Calculated properties

## Ti2CoGa3 (P63/mmc)
r2SCAN+rVV10 results
magnetic moment per atom: 0.45 μB per atom

## InBP2 (R3m, No. 160), sulfur substituting for phosphorus (next to 3 B), 6.25% S
DFT-r2SCAN results
lattice constant a: 3.726 angstrom
c: 37.44 angstrom
change in average atomic volume: 1.908 %

## zirconium titanium silicide (Zr2TiSi2) (P4/mbm, No. 127)
DFT-r2SCAN results
formation enthalpy: -0.90 eV per atom

## SnGa2NiAg2La3 (Amm2, No. 38)
DFT-PBEsol results
N(E) within ~0.4 eV of EF: 0.666 states/eV per atom

## yttrium silicide (Y3Si) (Pnma, No. 62)
DFT-PBEsol results
bulk modulus B: 58 GPa

## Sr-Co-Ga compound SrCoGa5 (P4/mmm, No. 123), aluminum substituting for gallium (12-fold site), 1 in 20
PBEsol+DMFT results
maximum PM-phase persistent d-shell moment: 0.137 Bohr magnetons
largest instantaneous d-shell moment m_inst: 1.393 Bohr magnetons

## ZrSn4S7Se3 (P3m1), I substituting for Se (site 1 of 3), 1 in 9
DFT-r2SCAN results
remark: doubtful: it includes the strain energy of another functional's geometry
substitution energy E_sub: 0.48 eV

## bismuth indium selenide (BiInSe3) (Pnma, No. 62)
GAM results
effective mass of electrons: 0.39 m0

## Co4Ni3 (Immm), (110) surface, 8.0 Å film
DFT-r2SCAN results
magnetic moment per atom: 1.38 μB per atom

## Hf5Ru4In (P4/mmm), (101) surface, 9.4 Å film
DFT-HSE06 results
N(E) within ~0.2 eV of EF: 0.456 states/eV per atom

## Nb-Zr-V-Cr compound Nb6Zr2VCr3 (Cmmm, No. 65)
SOGGA11 results
remark: doubtful: it includes the strain energy of another functional's geometry
formation energy referenced to the P4/mmm phases of Nb2VCr and Nb2ZrCr: 26.11 meV atom⁻¹

## Zn4Hg2SSe5 (Cm, No. 8)
DFT-r2SCAN results
cell volume per atom: 24.3 Å3/atom